Ba3Ca4 (101) (space group I4/mmm), 9.2 Å film by r2SCAN → average nearest-neighbor distance ⟨dNN⟩ 3.950 Å, height difference between the highest and lowest nuclei in the film 8.419 Å, shortest interatomic distance 3.756 Å